Calculated properties

[RPBE//rev-vdW-DF2] the reaction CH3C(O)NCH* + O* → CH3C(O)NC* + OH* on Ru(0001) (remark: not checked against measurements): energy of reaction with all species adsorbed separately = 0.23 eV
[rev-vdW-DF2] Mo(321) surface reaction step MoCl5(s) + BH2(s) → MoCl4(s) + BH2Cl(s), with (s) denoting an adsorbed surface species (remark: this method puts whole depositions too far uphill): energy of reaction with all species adsorbed separately = 0.39 eV